Within PBEsol, Cd3Hg3S2Te4 (P3m1) is found to have a c<sub>44</sub> of 11.58 GPa, a Poisson's ratio (Voigt–Reuss–Hill average) of 0.363, a longitudinal wave velocity of the polycrystalline aggregate of 3.077 km/s, a polycrystalline transverse sound velocity of 1.427 km/s and a Debye characteristic temperature from elastic data of 151.9 K. Ga<sub>2</sub>Al<sub>5</sub>Sb<sub>7</sub> (R3m, #160) was studied in SevenNet-l3i5 (machine-learned potential), where its c<sub>44</sub> equals 14.90 GPa, its Poisson's ratio (Voigt–Reuss–Hill average) equals 0.314, its Vickers hardness (empirical model) equals 2.500 GPa, its longitudinal wave velocity of the polycrystalline aggregate equals 3.712 km/s, its polycrystalline transverse sound velocity equals 1.932 km/s and its Debye characteristic temperature from elastic data equals 206.9 K. Within r2SCAN, Y<sub>2</sub>AuIr (Fm-3m, #225) is found to have a c<sub>44</sub> of 38.47 GPa, a Poisson's ratio (Voigt–Reuss–Hill average) of 0.351, a longitudinal wave velocity of the polycrystalline aggregate of 3.903 km/s, a polycrystalline transverse sound velocity of 1.871 km/s and a Debye characteristic temperature from elastic data of 225.6 K. MoPt<sub>3</sub>Si<sub>5</sub> (P3m1, #156) was studied in PET-OMat-S (machine-learned potential), where its c<sub>44</sub> equals 21.30 GPa, its Poisson's ratio (Voigt–Reuss–Hill average) equals 0.424, its longitudinal wave velocity of the polycrystalline aggregate equals 4.480 km/s, its polycrystalline transverse sound velocity equals 1.625 km/s and its Debye characteristic temperature from elastic data equals 215.4 K. Within SevenNet-0 (machine-learned potential), BaLuFe2O5 (barium lutetium iron oxide) (No. 123) is found to have a c<sub>44</sub> of 29.27 GPa, a Poisson's ratio (Voigt–Reuss–Hill average) of 0.325, a longitudinal wave velocity of the polycrystalline aggregate of 4.981 km/s, a polycrystalline transverse sound velocity of 2.535 km/s and a Debye characteristic temperature from elastic data of 358.2 K. InAl4As4Sb (I-4m2) (on the lattice of GaAl4As4Sb) was studied in PET-OMat-S (machine-learned potential), where its c<sub>44</sub> equals 42.96 GPa, its Poisson's ratio (Voigt–Reuss–Hill average) equals 0.303, its longitudinal wave velocity of the polycrystalline aggregate equals 5.162 km/s, its polycrystalline transverse sound velocity equals 2.741 km/s and its Debye characteristic temperature from elastic data equals 312.5 K. Ta<sub>3</sub>Mn<sub>8</sub>Hg (P3m1, #156) was studied in MACE-MPA-0 (machine-learned potential), where its c<sub>44</sub> equals 62.35 GPa, its Poisson's ratio (Voigt–Reuss–Hill average) equals 0.344, its longitudinal wave velocity of the polycrystalline aggregate equals 4.809 km/s, its polycrystalline transverse sound velocity equals 2.346 km/s and its Debye characteristic temperature from elastic data equals 330.9 K. Within PET-OMat-S (machine-learned potential), Nb<sub>4</sub>Ge<sub>4</sub>BiSb<sub>3</sub> (I4mm, #107) is found to have a c<sub>44</sub> of 76.17 GPa, a Poisson's ratio (Voigt–Reuss–Hill average) of 0.261, a longitudinal wave velocity of the polycrystalline aggregate of 4.871 km/s, a polycrystalline transverse sound velocity of 2.771 km/s and a Debye characteristic temperature from elastic data of 338.7 K. Within r2SCAN, Ta<sub>5</sub>Mn<sub>4</sub>Ir (P4/mmm, #123) is found to have a c<sub>44</sub> of 100.8 GPa, a Poisson's ratio (Voigt–Reuss–Hill average) of 0.331, a longitudinal wave velocity of the polycrystalline aggregate of 5.088 km/s, a polycrystalline transverse sound velocity of 2.555 km/s and a Debye characteristic temperature from elastic data of 349.8 K. Within CHGNet 0.3.0 (machine-learned potential), Ba2Fe2OSe2Br2 (I4/mmm) (remark: doubtful: the cell is unstable against strain in DFT) is found to have a c<sub>44</sub> of 17.39 GPa and a Poisson's ratio (Voigt–Reuss–Hill average) of 0.379. PbHgS2 (P3m1) was studied in PET-OMat-S (machine-learned potential), where its c<sub>44</sub> equals 10.73 GPa, its Poisson's ratio (Voigt–Reuss–Hill average) equals 0.354, its longitudinal wave velocity of the polycrystalline aggregate equals 2.939 km/s, its polycrystalline transverse sound velocity equals 1.396 km/s and its Debye characteristic temperature from elastic data equals 154.6 K. Mg<sub>6</sub>SnSiO<sub>2</sub> (P4/mmm, #123) was studied in SevenNet-l3i5 (machine-learned potential), where its c<sub>44</sub> equals 33.24 GPa, its Poisson's ratio (Voigt–Reuss–Hill average) equals 0.336, its longitudinal wave velocity of the polycrystalline aggregate equals 5.937 km/s, its polycrystalline transverse sound velocity equals 2.953 km/s and its Debye characteristic temperature from elastic data equals 395.2 K. Sr<sub>2</sub>MgAl<sub>7</sub> (P-4m2, #115) was studied in MACE-MPA-0 (machine-learned potential), where its c<sub>44</sub> equals 30.68 GPa, its Poisson's ratio (Voigt–Reuss–Hill average) equals 0.259, its longitudinal wave velocity of the polycrystalline aggregate equals 5.636 km/s, its polycrystalline transverse sound velocity equals 3.216 km/s and its Debye characteristic temperature from elastic data equals 375.5 K. Fe<sub>7</sub>Pb (I4/mmm, #139) was studied in PET-OMat-S (machine-learned potential), where its c<sub>44</sub> equals 86.84 GPa, its Poisson's ratio (Voigt–Reuss–Hill average) equals 0.303, its longitudinal wave velocity of the polycrystalline aggregate equals 4.506 km/s, its polycrystalline transverse sound velocity equals 2.396 km/s and its Debye characteristic temperature from elastic data equals 338.4 K. ZrCo<sub>2</sub>As<sub>2</sub> (P-3m1, #164) was studied in MACE-MPA-0 (machine-learned potential), where its c<sub>44</sub> equals 60.22 GPa, its Poisson's ratio (Voigt–Reuss–Hill average) equals 0.323, its longitudinal wave velocity of the polycrystalline aggregate equals 5.284 km/s, its polycrystalline transverse sound velocity equals 2.700 km/s and its Debye characteristic temperature from elastic data equals 357.1 K. Within MACE-MPA-0 (machine-learned potential), LaCeCu2Sn2 (P-6m2) is found to have a c<sub>44</sub> of 44.08 GPa, a Poisson's ratio (Voigt–Reuss–Hill average) of 0.248, a longitudinal wave velocity of the polycrystalline aggregate of 3.796 km/s, a polycrystalline transverse sound velocity of 2.198 km/s and a Debye characteristic temperature from elastic data of 250.5 K.